- clean Ru(0001), reaction HfCl4 → HfCl3* + Cl* at a full inhibitor layer of diethyl sulfide (bound by Et2S → C2H5S* + C2H5*; 2.5 per nm²), simulation cell cross-section 1.57 nm²: optB88-vdW//r2SCAN+rVV10 (remark: not checked against measurements; the inhibitors move aside, over an unknown barrier) apparent barrier (transition state vs. separated reactants) -0.86 eV, energy barrier with respect to the adsorbed state 0.71 eV, E_TS(inhibited) − E_TS(uninhibited), each at its best site 1.38 eV, reaction energy to the adsorbed products, relative to the separated reactants -0.91 eV
- clean W(110), reaction Mo(PhEt)2 → C16H19Mo* + H* (by C-H scission; Mo(PhEt)2 = bis(ethylbenzene)molybdenum) at a full inhibitor layer of bis(dimethylamino)dimethylsilane (bound by SiMe2(NMe2)2 → SiC4H12N* + C2H6N*; 1.3 per nm²), simulation cell cross-section 1.48 nm²: rev-vdW-DF2//r2SCAN+rVV10 (remark: not checked against measurements; a structure isn't fully relaxed; the inhibitors move aside, over an unknown barrier) apparent barrier (transition state vs. separated reactants) 0.71 eV, E_TS(inhibited) − E_TS(uninhibited), each at its best site 3.96 eV, reaction energy to the adsorbed products, relative to the separated reactants -0.56 eV
- a-SiO₂ with a surface OH coverage of 4.1 per nm², reaction O-H* + HfCp2Me2 → O-Hf(C5H5)2Me* + CH4 (HfCp2Me2 = bis(cyclopentadienyl)dimethylhafnium) at a full inhibitor layer of trimethoxy(propyl)silane (bound by Si(nPr)(OMe)3 + H* → SiC5H13O2* + CH4O; 2.8 per nm²), less one molecule per cell,, simulation cell cross-section 1.45 nm²: ωB97M-V//r2SCAN+rVV10 (remark: not checked against measurements; one patch of a glass that a learned potential made; the slab has a lower form) apparent barrier (transition state vs. separated reactants) -0.01 eV, energy barrier with respect to the adsorbed state 0.88 eV, E_TS(inhibited) − E_TS(uninhibited), each at its best site 0.65 eV, reaction energy to the adsorbed products, relative to the separated reactants -2.47 eV, reaction energy between isolated reactants and isolated products -2.07 eV
- bare TiN(100), reaction MoCl5 → MoCl4* + Cl* at a full inhibitor layer of bis(dimethylamino)dimethylsilane (bound by SiMe2(NMe2)2 → SiC4H12N* + C2H6N*; 1.1 per nm²), less one molecule per cell,, 1.78 nm² cell: rev-vdW-DF2//r2SCAN+rVV10 (remark: not checked against measurements) apparent barrier (transition state vs. separated reactants) -5.13 eV, energy barrier with respect to the adsorbed state 0.78 eV, E_TS(inhibited) − E_TS(uninhibited), each at its best site -0.30 eV, reaction energy to the adsorbed products, relative to the separated reactants -6.21 eV
- amorphous Si₃N₄ with surface densities of 4.3 NH₂ and 4.3 NH per nm², reaction N-H* + SiH(NMe2)3 → N-SiH(NMe2)2* + HNMe2 (SiH(NMe2)3 = tris(dimethylamino)silane), simulation cell cross-section 1.16 nm²: r2SCAN+rVV10 (remark: this method missed its lab check on barriers; its edge-sharing tetrahedra may be unusually reactive; one patch of a glass that a learned potential made; the slab has a lower form) apparent barrier (transition state vs. separated reactants) 0.48 eV
- HfO₂ (amorphous), reaction Hf-O + H2O → Hf-OH + H-O of one molecule with one Hf-O bond, attack at the Hf of one HfO7 unit, 2.48 Å bond taken as typical, leaving O shared by 3 Hf at 96° and 138° to this bond: r2SCAN+rVV10 (remark: barely checked against measurements; a learned potential made the glass; other bonds change too; probably about 0.2 eV too low, to judge by coupled cluster on molecules; the search is unsure in glasses with a metal; includes a lasting rearrangement of the glass) barrier height ΔE‡ relative to the infinitely separated molecule and glass 2.74 eV
- clean Mo(110), reaction [C4H9S]* + Mo(cht)(CO)3 → [C4H9S]Mo(cht)(CO)2* + CO (Mo(cht)(CO)3 = tricarbonyl(cycloheptatriene)molybdenum) at a full inhibitor layer of butanethiol (bound by BuSH → C4H9S* + ½ H2; 5.9 per nm²), less one molecule per cell,, simulation cell cross-section 1.54 nm²: rev-vdW-DF2//r2SCAN+rVV10 (remark: not checked against measurements; a structure isn't fully relaxed; from a constrained structure, not a true saddle) apparent barrier (transition state vs. separated reactants) 4.35 eV, energy barrier with respect to the adsorbed state 4.97 eV
- m-ZrO₂(1̄11) hydroxylated with 4.5 bridging OH nm⁻², reaction O-H* + HfCpCl3 → O-HfCl3* + CpH (HfCpCl3 = trichloro(cyclopentadienyl)hafnium), simulation cell cross-section 1.33 nm²: ωB97M-V//r2SCAN+rVV10 (remark: r2SCAN+rVV10 missed its lab check on barriers; a higher saddle may lie on the way) apparent barrier (transition state vs. separated reactants) -1.79 eV
- amorphous WO₃ surface bearing 4.1 OH groups per square nanometer, a model of the native oxide on W metal, reaction O-[C3H9Si]* + MoO2Cl2 → O-MoOCl2(O[C3H9Si])* at a full inhibitor layer of (dimethylamino)trimethylsilane (bound by SiMe3(NMe2) + H* → SiC3H9* + C2H7N; 2.7 per nm²), simulation cell cross-section 1.46 nm²: r2SCAN+rVV10 (remark: not checked against measurements; one patch of a glass that a learned potential made) apparent barrier (transition state vs. separated reactants) 1.44 eV, energy barrier with respect to the adsorbed state 1.87 eV, reaction energy to the adsorbed products, relative to the separated reactants -0.13 eV
- SiBCN (amorphous, 8 at% H, model formula Si₂₈B₂₄N₅₄C₈H₁₀), reaction Si-C + H2 → Si-H + H-C of one molecule with one Si-C bond, representative scissile bond of 1.9 Å, attacked Si center bearing 3 N and 1 C, departing C bearing 2 B and 2 Si, angled 99°, 107° and 119° from that bond: r2SCAN+rVV10 (remark: barely checked against measurements; the glass is a bond-switching model; other bonds change too; this glass's gap and easiest reactions may be those of defects; probably about 0.2 eV too low, to judge by coupled cluster on molecules) barrier height ΔE‡ relative to the infinitely separated molecule and glass 3.38 eV, reaction barrier measured from the molecule's most stable state beside the bond 3.57 eV
- pristine C54-TiSi₂(001), reaction HfCp(NMe2)3 → Hf(NMe2)3* + C5H5* (HfCp(NMe2)3 = (cyclopentadienyl)tris(dimethylamido)hafnium), simulation cell cross-section 1.57 nm²: RPBE//r2SCAN+rVV10 (remark: r2SCAN+rVV10 missed its lab check on barriers; a higher saddle may lie on the way; the slab has a lower form) apparent barrier (transition state vs. separated reactants) 1.07 eV
- clean Cu(111), reaction MoO2Cl2 → MoO2Cl* + Cl* at a full inhibitor layer of pyridine (bound by pyridine → C5H4N* + ½ H2; 4.7 per nm²), simulation cell cross-section 1.48 nm²: r2SCAN+rVV10 (remark: not checked against measurements; the inhibitors move aside, over an unknown barrier) apparent barrier (transition state vs. separated reactants) 0.39 eV, E_TS(inhibited) − E_TS(uninhibited), each at its best site 1.75 eV, reaction energy to the adsorbed products, relative to the separated reactants -0.70 eV
- bridged organosilica glass (SiCOH) with 25% CH₂ and 75% O bridges (simulated as Si₃₂C₁₆O₄₈H₃₂), reaction Si-C + HCl → Si-Cl + H-C of one molecule with one Si-C bond, representative scissile bond of 1.86 Å, attacked Si center bearing 2 O and 2 C, departing C bearing 2 H and 2 Si, angled 107°, 110° and 115° from that bond: r2SCAN+rVV10 (remark: barely checked against measurements; the glass is a bond-switching model; probably about 0.2 eV too low, to judge by coupled cluster on molecules) barrier height ΔE‡ relative to the infinitely separated molecule and glass 1.79 eV, reaction barrier measured from the molecule's most stable state beside the bond 1.75 eV
- Si₂₈B₆P₄O₇₅ model of BPSG with three B and two P for every 14 Si, reaction B-O + HCl → B-Cl + H-O of one molecule with one B-O bond, one reaction site chosen for a low transition state: 1.37 Å bond, attacked B 3-fold coordinated by O, leaving O linked to 1 B and 1 Si at 118° from the bond: PBE0-D3(BJ) on r2SCAN+rVV10 geometries (remark: barely checked against measurements; the glass is a bond-switching model; probably about 0.2 eV too low, to judge by coupled cluster on molecules; the attacked bond doesn't fully break) barrier height ΔE‡ relative to the infinitely separated molecule and glass 0.81 eV, reaction barrier measured from the molecule's most stable state beside the bond 1.36 eV
- Zn₂SiO₄ (amorphous), reaction Si-O + HF → Si-F + H-O of one molecule with one Si-O bond, lowest located in a site search for this bond type: PBE0-D3(BJ) on r2SCAN+rVV10 geometries (remark: barely checked against measurements; a learned potential made the glass; probably about 0.2 eV too low, to judge by coupled cluster on molecules; the search is unsure in glasses with a metal; the molecule may have easier ways to react; a higher saddle may lie on the way) barrier height ΔE‡ relative to the infinitely separated molecule and glass -0.45 eV
- clean Co(0001), reaction MoCp2H2 → MoH(C5H5)2* + H* (MoCp2H2 = bis(cyclopentadienyl)dihydridomolybdenum), simulation cell cross-section 0.84 nm²: rev-vdW-DF2//r2SCAN+rVV10 (remark: r2SCAN+rVV10 missed its lab check on barriers) apparent barrier (transition state vs. separated reactants) -1.71 eV
- hydrogenated amorphous silicon carbonitride (SiCN:H) with 39% H (modelled as Si36N22C28H54), reaction Si-N + H2 → Si-H + H-N of one molecule with one Si-N bond, at one 1.77 Å bond picked as typical, with the attacked Si bonded to 1 N and 3 C, and the leaving N to 3 Si at angles of 113° and 119° to the bond: rev-vdW-DF2 on r2SCAN+rVV10 geometries (remark: barely checked against measurements; the glass is a bond-switching model; probably about 0.2 eV too low, to judge by coupled cluster on molecules; the highest of 2 saddles) barrier height ΔE‡ relative to the infinitely separated molecule and glass 2.54 eV, reaction barrier measured from the molecule's most stable state beside the bond 2.65 eV
- a-Ta₂O₅ with a surface OH coverage of 4.7 per nm², reaction O-H* + MoOF4 → O-MoOF3* + HF, simulation cell cross-section 1.27 nm²: optB88-vdW//r2SCAN+rVV10 (remark: r2SCAN+rVV10 missed its lab check on barriers; a lower path may exist; a proton moves first, over the path's highest saddle; one patch of a glass that a learned potential made; the slab has a lower form) transition-state energy (relative to the separated reactants, after a proton's move) -1.19 eV, transition-state energy of a proton's move on adsorption (relative to the separated reactants) -1.16 eV
- amorphous Al2O3 with 7.2 OH per nm², reaction O-H* + MoCl5 → O-MoCl4* + HCl at a full inhibitor layer of aniline (bound by aniline + OH* → C6H6N* + H2O; 4.5 per nm²), 1.11 nm² cell: optB88-vdW//r2SCAN+rVV10 (remark: not checked against measurements; from a constrained structure, not a true saddle; one patch of a glass that a learned potential made; the slab has a lower form) apparent barrier (transition state vs. separated reactants) 3.59 eV, energy barrier with respect to the adsorbed state 4.34 eV, E_TS(inhibited) − E_TS(uninhibited), each at its best site 4.82 eV
- ZrSiO₄ (amorphous), reaction Zr-O + H2O → Zr-OH + H-O of one molecule with one Zr-O bond, mean value for 3 representative bonds: rev-vdW-DF2 on r2SCAN+rVV10 geometries (remark: barely checked against measurements; a learned potential made the glass; probably about 0.2 eV too low, to judge by coupled cluster on molecules; the search is unsure in glasses with a metal; at some sites the attacked bond doesn't fully break; at some sites a higher saddle may lie on the way; at some sites it includes a lasting rearrangement of the glass) barrier height ΔE‡ relative to the infinitely separated molecule and glass 1.29 eV
- Si(100)-(2×1), with one H on each dimer atom, reaction Si-H* + MoO2Cl2 → Si-(MoO2Cl2·H)*, 1.18 nm² cell: HSE06-D3(BJ)//r2SCAN+rVV10 (remark: r2SCAN+rVV10 missed its lab check on barriers) apparent barrier (transition state vs. separated reactants) 0.06 eV
- non-crystalline SiC hydrogenated to 42 at.% H (cell formula Si₄₀C₄₄H₆₀), reaction Si-H + NH3 → Si-NH2 + H2 of one molecule with one Si-H bond, at one 1.5 Å Si–H bond selected for a low transition-state energy, attacked Si coordinated by 1 H and 3 C, leaving H by 1 Si: PBE0-D3(BJ) on r2SCAN+rVV10 geometries (remark: barely checked against measurements; the glass is a bond-switching model; other bonds change too; probably about 0.2 eV too low, to judge by coupled cluster on molecules) barrier height ΔE‡ relative to the infinitely separated molecule and glass 1.48 eV, reaction barrier measured from the molecule's most stable state beside the bond 1.75 eV